r2SCAN+rVV10 gives the reaction Hf(NMe2)4 → Hf(NMe2)3* + NMe2* (dissociative adsorption) on bare Ir(111) (1.02 nm² cell) (remark: crowded by its periodic images; the saddle covers only a later part of the step) a R(Hf-N) in the transition-state geometry, bond broken of 3.08 Å and a lower bound on the imaginary vibrational wavenumber of the transition state of 31 cm⁻¹. r2SCAN+rVV10 predicts that GaAs(110) (initially clean) + 6.7 HF(ads) per nm² (1.35 nm² surface cell) (remark: from a provisional projection) has an initial mean ICOHP of intact Ga–As backbonds, surface Ga later bonded to 1 added F of -5.45 eV and an average Ga-As back-bond ICOHP after surface modification (unbroken bonds, surface Ga with 1 added F) of -5.10 eV. transition-state theory on HSE06-D3(BJ)//r2SCAN+rVV10 predicts that tetrakis(tert-butoxo)hafnium adsorbed on a full inhibitor layer of (dimethylamino)trimethylsilane (bound by SiMe3(NMe2) + H* → SiC3H9* + C2H7N; 2.8 per nm²), less one molecule per cell, on amorphous SiO2 with 4.1 OH per nm² (1.45 nm² cell, gas at 10 Pa) (remark: not checked against measurements; one patch of a glass that a learned potential made; the slab has a lower form; with estimated vibrations) has a common logarithm of the fraction of sites occupied by the intact molecule at equilibrium at 250 °C, disregarding reactions of -8.2. r2SCAN+rVV10 predicts that polar orthorhombic (Pca21) HfO₂ with Mg on 3.12% of the cation sites and compensating vacancies on 1.56% of the O sites ((001) film, ε_xx = ε_yy = -3%, single SQS cell (Hf₃₁MgO₆₃)) (remark: not checked against measurements) has an average clamped static dielectric constant of 19.1, a low-frequency dielectric constant along the growth direction at constant strain of 21.2, an orientationally averaged ε_∞ of 4.69, a static k value along the long a-axis at fixed strain of 16.8, an ε_22(0), electronic plus ionic, at fixed strain of 19.4 and a static dielectric constant along the polar c axis at fixed strain of 21.2. DFT-r2SCAN predicts that one N atom replacing one O atom in a-InGaZnO₄ (remark: a learned potential made the glass; not checked against measurements, and a related check on crystals missed; a single hole may be bound too weakly) has a standard deviation among sites of the thermodynamic charge transition level (+1/0) of 0.37 eV, a standard deviation among sites of the thermodynamic charge transition level (0/-1) of 0.29 eV, a standard deviation of ε(+1/0) − E_VBM across sites of 0.38 eV and a standard deviation of ε(0/-1) − E_VBM across sites of 0.29 eV. transition-state theory on r2SCAN+rVV10 predicts that the reaction Ru(chd)(CO)3 → C9H7O3Ru* + H* (by C-H scission, on the surface's metal atoms; Ru(chd)(CO)3 = tricarbonyl(1,3-cyclohexadiene)ruthenium) at a full inhibitor layer of bis(dimethylamino)dimethylsilane (bound by SiMe2(NMe2)2 → SiC4H12N* + C2H6N*; 1.1 per nm²), less one molecule per cell, on bare TiN(100) (1.78 nm² cell, gas at 10 Pa) (remark: not checked against measurements; assumes that the H is carried off; no saddle was found; other bonds change too; the products lie above the transition state; with estimated vibrations) has a base-10 logarithm of the per-site net rate in s⁻¹ at 150 °C, assuming no competing reactions of 3.0, a base-10 logarithm of the per-site net rate in s⁻¹ at 250 °C, assuming no competing reactions of 2.3 and a base-10 logarithm of the per-site net rate in s⁻¹ at 350 °C, assuming no competing reactions of 1.8. r2SCAN+rVV10 with HSE06 band edges gives a S-on-Sb substitution in indium antimonide (remark: a further charge may be stable; this method missed its lab check) a most positive stable charge state of 1 e and a minimum stable charge state of 0.00 e. LAK on r2SCAN+rVV10 geometries predicts that 2H-WSe₂ (P63/mmc) substitutionally doped with tantalum to 3.2×10²⁰ cm⁻³ (2% of the tungsten sites) (layered bulk, neutral dopants in a periodic supercell, undoped r2SCAN+rVV10 lattice parameters, without SOC) (remark: not checked against measurements) has a VBM shift upon doping, with host-core alignment of 0.046 eV, a Bloch spectral weight of the VB edge of 97 %, a proportion of the VBM wavefunction residing on Ta of 2.4 %, a host-core-aligned shift of the conduction band minimum (CBM) with doping of 0.019 eV, a spectral weight retained by the conduction band edge of 99 % and a Ta character of the CBM of 0.4 %. PBEsol ΔSCF on r2SCAN+rVV10 geometries predicts that an S atom (in CH3O3S; bonded to 3 O and C) of reacted MeSO3H (split into CH3O3S (on Zr) and H (on O)) on hydroxylated m-ZrO₂(-111) at a bridging OH coverage of 4.5 nm⁻² (θ = 0.75 nm⁻²) (remark: not checked against measurements; other products may be lower) has a S 2p3/2 XPS chemical shift vs. gas-phase CH3SO3H (S bonded to 3 O and C) of -1.33 eV. transition-state theory on optB88-vdW//r2SCAN+rVV10 gives the reaction O-[C4H12NSi]* + HfCl4 → O-HfCl3* + [C4H12NSi]Cl at a full inhibitor layer of bis(dimethylamino)dimethylsilane (bound by SiMe2(NMe2)2 + H* → SiC4H12N* + C2H7N; 1.7 per nm²), less one molecule per cell, on OH-terminated amorphous HfO₂ (6.7 OH nm⁻²) (surface cell area 1.19 nm², p = 10 Pa) (remark: not checked against measurements; from a constrained structure, not a true saddle; one patch of a glass that a learned potential made; other bonds change too; with estimated vibrations) a log10 of the surface reaction rate constant relative to the adsorbed state, k in s⁻¹, T = 250 °C of -4.2. r2SCAN + dilute-defect thermodynamics with r2SCAN vibrations predicts that Pt vacancy in Pt2Al3 [P-3m1] (remark: this method missed its lab check on diffusion in compounds) has a log₁₀ of the thermal-equilibrium defect concentration per lattice site at 400 °C at exact stoichiometry of -11.9, a log10 c_eq (per lattice site) at 400 °C, Al-rich by 0.2 at.% of -5.5 and a log10 c_eq (per lattice site) at 400 °C, Pt-rich by 0.2 at.% of -20.1. LAK + defect scattering theory predicts that a B-on-Si substitution in orthorhombic zirconium disilicide [Cmcm, orthorhombic] (Si site, Wyckoff 4c, nearest neighbor Si, d_NN = 2.60 Å) (remark: not checked against measurements) has a Tr(Δρ_0)/(3c) (c → 0) of 2.48 μΩ cm per at.%. harmonic transition-state theory on optB88-vdW//rev-vdW-DF2 predicts that H transfer from EtCp* to the Ni(111) surface to form cyclo[C(CHCH₃)CHCHCHCH]* and H* (remark: the same calculation in rev-vdW-DF2 missed its lab check on barriers) has a lg(k_fwd/s⁻¹) at 200 °C of 9.5, a lg(k_fwd/s⁻¹) at 300 °C of 10.1, a lg(k_fwd/s⁻¹) at 400 °C of 10.5 and a log10 of the site-normalized backward rate constant in s⁻¹ at unit coverages, 300 °C of 7.2. r2SCAN+rVV10 gives Ba-doped SrTiO₃ perovskite (3 Ba replacing Sr per 4 f.u.) (lowest arrangement found, (001) film clamped to the lattice of SrMoO3, space group Pm) (remark: not checked against measurements; for one orientation of the dopants) an O contribution to the valence band maximum of 0.99, a titanium character of the conduction-band-edge states of 0.92 and an oxygen character of the conduction-band-edge states of 0.06. ωB97M-V//ωB97X-D3(BJ) gives gaseous SbMe2(NCO) (name: (isocyanato)dimethylantimony) (remark: not checked against measurements) a vertical ionization energy of 8.99 eV, an IE_ad of 8.56 eV, an adiabatic electron affinity (EA_a) of 0.54 eV and an anion vertical detachment energy of 2.10 eV. harmonic transition-state theory on r2SCAN+rVV10//rev-vdW-DF2 gives cyclo[CH(SiH₃)CHCHCHCH]* to cyclo[CH(SiH₂)CHCHCHCH]* + H* over Ni-terminated δ-Ni₂Si(100) (axes b < a < c) (remark: the same calculation in rev-vdW-DF2 missed its lab check on barriers; it probably has a faster way to split) a lg(k_fwd/s⁻¹) at 200 °C of 13.0, a lg(k_fwd/s⁻¹) at 300 °C of 13.1, a lg(k_fwd/s⁻¹) at 400 °C of 13.1, a log10 of the site-normalized backward rate constant in s⁻¹ at unit coverages, 300 °C of 11.0 and a log10 of the fraction of gas-phase collisions with the surface that lead to reaction at 300 °C of 0.0. ωB97M-V//ωB97X-D3(BJ) predicts that the TaCl₃(NSi₂H₆)⁺ + Cl dissociation pathway of isolated TaCl₄(NSi₂H₆)⁺ (remark: not checked against measurements) has a dissociation energy at 0 K of 0.95 eV. RPBE//rev-vdW-DF2 predicts that Al(CH₃)₃Cl(a) → Al(CH₃)₃(a) + Cl(a) on Al₃Sc(111)-Al/Sc (remark: this method puts whole depositions too far uphill; an adsorbate has partly split) has a reaction energy with each species adsorbed separately of -0.27 eV. harmonic transition-state theory on RPBE//rev-vdW-DF2 gives the reaction CCHN* → CHC* + N* on Al/Ni-terminated NiAl(110) a lg(k_fwd/s⁻¹) at 200 °C of 0.0, a lg(k_fwd/s⁻¹) at 300 °C of 2.4, a lg(k_fwd/s⁻¹) at 400 °C of 4.1 and a log10 of the site-normalized backward rate constant in s⁻¹ at unit coverages, 300 °C of 2.0. r2SCAN-D4//ωB97X-D3(BJ) gives the unimolecular decomposition of CF₃CH₂I(g) to CF₃CH₂(g) and I(g) (parent molecule: 1,1,1-trifluoro-2-iodoethane) (remark: not checked against measurements) a bond strength (BDE, 0 K) of 2.15 eV. r2SCAN + spin-orbit coupling gives tetragonal Lu1 Pd2 Si2 [I4/mmm, tetragonal] (remark: not checked against measurements) a squared Drude plasma frequency (ħω_p)² along a of 22.3 eV² and a ħ²ω_p² (Drude, E ∥ c) of 48.4 eV². ωB97M-V/SMD//B3LYP-D4 with no outer waters gives aqueous-phase [Ru(H₂P₂O₇)(H₂O)₅]+ (octahedral, doublet, ligand bound by 1 phosphoryl O, protonated at phosphoryl O ×2; ligand, in any protonation state: pyrophosphate) a HOMO level of -10.000 eV, a lowest virtual orbital energy ε_L (possibly a diffuse state) of -1.303 eV, an implicit solvation energy of -504.7 kJ/mol and a dipole moment (origin at the center of mass) of 24.60 D. ωB97M-V//ωB97X-D3(BJ) gives the pre-reactive complex for the oxidative addition reaction RhCl(CO) + HCl → RhHCl₂(CO) in the gas phase (triplet state) (remark: not checked against measurements) an enthalpy minus the summed enthalpies of the isolated reactants, all at 298 K of -43.8 kJ/mol. ωB97M-V//ωB97X-D3(BJ) gives the gas-phase dissociative ionization e⁻ + Ir(EtCp)(C2H4) → Ir(EtCp) + C2H4⁺ + 2 e⁻ (remark: not checked against measurements) a thermochemical onset at 0 K of 13.18 eV. r2SCAN+rVV10//rev-vdW-DF2 gives gaseous GaC8H18NO in the saturated vapor over solid Ga2(C6H12NO)2(Me)4 (C6H12NO has SMILES CC([O-])=NC(C)(C)C) (molecular crystal, space group P-1, hypothetical packing copied from the Al analogue) (remark: the same calculation in rev-vdW-DF2 missed its lab check on differences between like compounds; melting and decomposition are ignored; a free molecule has an imaginary mode) a mole fraction at T(P_vap = 1 Torr) of 1. r2SCAN+rVV10 predicts that one H2O molecule in glassy Ga₂O₃ (energetically preferred site in one glass model, centered 2.59 Å from the nearest atom of the unperturbed network, closest approach H–O at 1.43 Å, guest at rest) (remark: a learned potential made the glass; bonds of the glass change; for the intact gas, which may also react with the glass) has a highest harmonic frequency of the guest (host atoms fixed) of 3220 cm⁻¹, a harmonic vibrational frequency of the guest's 2nd highest mode with the glass atoms frozen of 1840 cm⁻¹, a 3rd highest harmonic frequency of the guest (host atoms fixed) of 1570 cm⁻¹, a rigid-host harmonic frequency ω of guest mode 4 (in descending order of frequency) of 1250 cm⁻¹, a rigid-host harmonic frequency ω of guest mode 5 (in descending order of frequency) of 1000 cm⁻¹ and a rigid-host harmonic frequency ω of guest mode 6 (in descending order of frequency) of 820 cm⁻¹. DFT-HSE06 predicts that an O atom (bonded to 3 Zn at 1.91 to 2.07 Å and 1 Ga at 1.94 Å; 2.8 Å into the amorphous InGaZn4O7 from the interface) in a stack of amorphous HfO2 on amorphous InGaZn4O7 (remark: one small model of the interface) has a ground-state intrinsic atomic orbital (IAO) charge on the oxygen atom of -1.21 e. DFT-r2SCAN predicts that Ru migration by the vacancy mechanism in TaN [P-6m2] (on N's site, paired with a vacancy of N, rich limits set by the pure elements or spontaneous vacancies, ignoring other compounds) (remark: this method missed its lab check; may not be converged with the cell's size; diffusion in real samples may be far faster) has a diffusion activation energy at the equilibrium vacancy concentration under Ta-rich conditions of 4.30 eV and a diffusion activation energy at the equilibrium vacancy concentration under N-rich conditions of 6.95 eV. ωB97M-V/C-PCM//B3LYP-D4 gives the aqueous cleavage of the Si-Si bond of SiH(OH)-SiH2 in the ring SiH(OH)(SiH2)3 (a cluster model of amorphous silicon) by water (3 additional explicit water molecules, pure water, direct pathway without an adduct) (remark: this method missed its lab check; the change with temperature is unreliable) a log10 k (Eyring, per bond, k in s⁻¹, 80 °C, pure water) of 1.6 and a log10 k (Eyring, per bond, k in s⁻¹, 160 °C, pure water) of 2.2. optB88-vdW//r2SCAN+rVV10 gives an inhibitor layer of pyridine (bound by pyridine → C5H4N* + ½ H2) on clean platinum (111) surface (1.67 nm² supercell) (remark: r2SCAN+rVV10 missed its lab check on layers' densities and losses) a ΔE_rxn per added molecule, 3.6 → 4.2 nm⁻² of -0.77 eV and a ΔE_rxn per added molecule, 4.2 → 4.8 nm⁻² of -0.10 eV. r2SCAN+rVV10 gives a gain peak (mostly the Si-H stretch of SiH bonded to three Si) in the infrared difference spectrum (after less before, reacting groups only, field normal to the surface, 20 cm-1 line width) of the step Si-H* + MoCl5 → Si-MoCl4* + HCl on hydrogen-terminated silicon (100)-(2×1) with one hydrogen atom at each end of every dimer (cell area 1.2 nm²) (remark: the product may have lower forms) a vibrational frequency in the harmonic approximation of 2185 cm⁻¹. r2SCAN with a full core hole predicts that an O atom (neighbours Ga at 1.89 Å (which has 4 O), In at 2.08 Å (4 O), In at 2.18 Å (5 O); 2.12 Å from the defect) at an O vacancy (charge +2; the missing O was bonded to 2 In and 1 Ga; nearest metals In at 2.2 Å, In at 2.4 Å, Ga at 2.8 Å, Ga at 3.1 Å and Ga at 3.4 Å) in amorphous oxide of In and Ga in the atomic ratio 1:1 (1 eV broadening applied, energy calibrant: measured ZnO peak) (remark: such values missed their lab check; a learned potential made the glass; includes a lasting rearrangement of the glass) has a rising-edge energy at 0.25 Mb in the O K-edge absorption spectrum of 531.45 eV, a center of mass of the O K-edge XAS spectrum between 528 and 548 eV of 538.41 eV, an O K-edge NEXAFS peak position (1st of 4) of 533.1 eV, an E_peak (O K-edge XAS, 2nd of 4 peaks) of 537.7 eV, an O K-edge absorption peak energy (3rd of 4 peaks) of 540.4 eV and an O K-edge XAS peak position (4th of 4 peaks) of 544.6 eV.